Calculated properties

TiTa2NbC4 (space group I-4m2), (100) surface, 4.4 Å film | r2SCAN meta-GGA (remark: doubtful) | mean density of states in a window of roughly ±0.2 eV centred on EF 0.430 states/eV per atom
Nb3Ru, (010) slab, roughly 9 Å in thickness, corresponding to a {110} face of the cubic parent | HSE06 hybrid DFT | calculated bandgap energy 0.0 eV
rock-salt ScS (space group Fm-3m), Sn substituting for Sc, 1 in 16 | DFT (PBEsol) | mean density of states in a window of roughly ±0.4 eV centred on EF 0.492 states/eV per atom
cubic titanium disulfide (space group Fd-3m, no. 227), substitutional Si on the Ti site (Si_{Ti}), substituted fraction x = 1/16 | r2SCAN meta-GGA | energy of substitution 3.1 eV
rhombohedral Ti3Ni4 (space group R-3, no. 148) | DFT-LDA | mean density of states in a window of roughly ±0.4 eV centred on EF 0.900 states/eV per atom
rhombohedral ordered Sc0.4Ga0.2Al0.4N (space group R-3m, no. 166) | DFT (PBEsol) | compression modulus 232 GPa
trigonal KTlAu2Te2 (space group P-3m1, no. 164), neutral Au vacancy defect (v_{Au}), 24-atom supercell | r2SCAN meta-GGA | average displacement of first-nearest-neighbor atoms away from the defect site -0.088 angstrom | maximum host-atom displacement 0.194 angstrom
triclinic Zr8ZnN4 (space group P-1, no. 2), neutral Zr vacancy defect (v_{Zr}) (site 1 of 2), 26-atom supercell | HSE06 hybrid DFT | mean density of states in a window of roughly ±0.4 eV centred on EF 0.464 states/eV per atom
ZrNiAuAl (space group P-3m1), (10-10) surface, 7.4 Å film | DFT (PBEsol) | surface energy per unit area 2.2 J m⁻²
Fe4AlSi3 (space group P4/mmm) | HSEsol | mean density of states in a window of roughly ±0.4 eV centred on EF 0.153 states/eV per atom
monoclinic La5YSb6 (space group C2/m, no. 12), neutral Sb self-interstitial (Sb_{i}), 36-atom supercell | HSE06 hybrid DFT | mean density of states in a window of roughly ±0.4 eV centred on EF 0.159 states/eV per atom
tetragonal NaBeP (space group P4/nmm, no. 129) | HSE06 hybrid DFT | E_f -0.5 eV per atom